Calculated properties

Task: estimate the PBE0-D3(BJ) on r2SCAN+rVV10 geometries result for one N2 molecule in densified form of amorphous SiO2 (passing through a ring of 9 Si and 9 O at one periodic cell's bottleneck, centred 2.12 Å from the nearest atom of the undisturbed structure, closest contact 2.42 Å between N of the gas and O of the glass) (remark: not checked against measurements; the glass is a bond-switching model).
Answer: barrier to permeation (highest point of the easiest path through the glass, relative to the free gas) 2.14 eV and barrier to diffusion (highest point of the easiest path through the glass, relative to the lowest site) 2.03 eV

Task: estimate the r2SCAN on r2SCAN+rVV10 geometries result for one HCl molecule in a-C:H with 36 at.% H (modeled as C96H54) (at the bottleneck of one cell, ring of 27 C atoms, centered 1.48 Å from the nearest atom of the unperturbed glass, shortest H–C distance 1.45 Å) (remark: not checked against measurements; the glass is a bond-switching model; for the intact gas, which may also react with the glass).
Answer: barrier to permeation (highest point of the easiest path through the glass, relative to the free gas) 3.80 eV and barrier to diffusion (highest point of the easiest path through the glass, relative to the lowest site) 3.99 eV

Task: estimate the rev-vdW-DF2 on r2SCAN+rVV10 geometries result for one Kr atom in non-crystalline Si4O5N2 (remark: not checked against measurements; a learned potential made the glass).
Answer: barrier to permeation (highest point of the easiest path through the glass, relative to the free gas, median over 5 cells) 2.95 eV and barrier to diffusion (highest point of the easiest path through the glass, relative to the lowest site, median over 5 cells) 3.17 eV

Task: estimate the rev-vdW-DF2 on r2SCAN+rVV10 geometries result for one CO2 molecule in OSG (SiCOH) with two methyl groups per three Si atoms (modeled as Si27C18O45H54) (in the limiting constriction of one cell, whose centre lies 1.68 Å from the nearest atom of the undistorted network, shortest contact 2.33 Å for O···H) (remark: not checked against measurements; the glass is a bond-switching model).
Answer: barrier to permeation (highest point of the easiest path through the glass, relative to the free gas) 0.18 eV and barrier to diffusion (highest point of the easiest path through the glass, relative to the lowest site) 0.51 eV

Task: estimate the rev-vdW-DF2 on r2SCAN+rVV10 geometries result for one triplet O2 molecule in Si₂N₂O (amorphous) (at the bottleneck of one cell, ring of 5 Si, 4 N and 1 O atoms, centered 1.9 Å from the nearest atom of the unperturbed glass, shortest contact O–O 2.20 Å) (remark: not checked against measurements; a learned potential made the glass; the search can miss sites where the gas takes an electron or reacts; for the intact gas, which may also react with the glass; the gas is partly an ion, which semilocal DFT favours).
Answer: barrier to permeation (highest point of the easiest path through the glass, relative to the free gas) 3.56 eV and barrier to diffusion (highest point of the easiest path through the glass, relative to the lowest site) 3.46 eV

Q: What does r2SCAN+rVV10 give for one CO molecule in amorphous SiBCN with 8% H (modelled as Si28B24N54C8H10) (at one cell's bottleneck, in a ring of 3 Si, 4 B, 1 C and 6 N atoms, centred 1.56 Å from the nearest atom of the undisturbed glass, closest contact O to H 1.86 Å) (remark: not checked against measurements; the glass is a bond-switching model; for the intact gas, which may also react with the glass)?
A: The barrier to permeation (highest point of the easiest path through the glass, relative to the free gas) is 1.69 eV, the barrier to diffusion (highest point of the easiest path through the glass, relative to the lowest site) is 2.11 eV and the zero-point correction to the barrier to permeation is 0.07 eV.

Q: What does r2SCAN on r2SCAN+rVV10 geometries give for one triplet O2 molecule in a-SiCN:H (39 at.% H, Si36N22C28H54) (in the limiting constriction of one cell, whose centre lies 2.04 Å from the nearest atom of the undistorted network, shortest contact 2.20 Å for O···H) (remark: not checked against measurements; the glass is a bond-switching model; the search can miss sites where the gas takes an electron or reacts)?
A: The barrier to permeation (highest point of the easiest path through the glass, relative to the free gas) is 0.42 eV and the barrier to diffusion (highest point of the easiest path through the glass, relative to the lowest site) is 0.44 eV.

Task: estimate the r2SCAN on r2SCAN+rVV10 geometries result for one Kr atom in phosphosilicate glass (PSG) with P:Si = 1:8 (Si32P4O74 model) (diffusion bottleneck of a single cell, in an Si11P1O12 ring, centered 2.07 Å from the closest atom of the guest-free glass, closest contact d(Kr–O) = 2.65 Å) (remark: not checked against measurements; the glass is a bond-switching model).
Answer: barrier to permeation (highest point of the easiest path through the glass, relative to the free gas) 1.67 eV and barrier to diffusion (highest point of the easiest path through the glass, relative to the lowest site) 1.74 eV

Task: estimate the r2SCAN+rVV10 result for one CO molecule in a-SiO2 with OH:Si = 1:6 (Si36O75H6 cell) (passing through a ring of 6 Si and 6 O at one periodic cell's bottleneck, centred 1.93 Å from the nearest atom of the undisturbed structure, closest contact 2.47 Å between C of the gas and O of the glass) (remark: not checked against measurements; the glass is a bond-switching model).
Answer: barrier to permeation (highest point of the easiest path through the glass, relative to the free gas) 1.31 eV, barrier to diffusion (highest point of the easiest path through the glass, relative to the lowest site) 1.65 eV and zero-point correction to the barrier to permeation 0.07 eV

Task: estimate the rev-vdW-DF2 on r2SCAN+rVV10 geometries result for one N2 molecule in organosilicate glass (SiCOH) with one methyl group to each Si (modelled as Si22C22O33H66) (at one cell's bottleneck, centred 1.95 Å from the nearest atom of the undisturbed glass, closest contact N to H 2.54 Å) (remark: not checked against measurements; the glass is a bond-switching model; the top is approximate, as no saddle converged).
Answer: barrier to permeation (highest point of the easiest path through the glass, relative to the free gas) 0.15 eV and barrier to diffusion (highest point of the easiest path through the glass, relative to the lowest site) 0.33 eV

Task: estimate the r2SCAN on r2SCAN+rVV10 geometries result for one triplet O2 molecule in amorphous organosilicate dielectric (SiCOH) averaging 0.33 methyl groups per silicon atom (simulated as Si30C10O55H30) (in the limiting constriction of one cell, whose centre lies 1.77 Å from the nearest atom of the undistorted network, shortest contact 2.37 Å for O···H) (remark: not checked against measurements; the glass is a bond-switching model; the search can miss sites where the gas takes an electron or reacts).
Answer: barrier to permeation (highest point of the easiest path through the glass, relative to the free gas) 0.40 eV and barrier to diffusion (highest point of the easiest path through the glass, relative to the lowest site) 0.46 eV

Task: estimate the r2SCAN+rVV10 result for one N2 molecule in amorphous organosilica (SiCOH) with a quarter of its siloxane linkages replaced by Si-CH2-Si (represented by Si32C16O48H32) (passing through a ring of 7 Si and 7 O at one periodic cell's bottleneck, centred 2.47 Å from the nearest atom of the undisturbed structure, closest contact 2.69 Å between N of the gas and O of the glass) (remark: not checked against measurements; the glass is a bond-switching model).
Answer: barrier to permeation (highest point of the easiest path through the glass, relative to the free gas) 0.44 eV, barrier to diffusion (highest point of the easiest path through the glass, relative to the lowest site) 0.68 eV and zero-point correction to the barrier to permeation 0.05 eV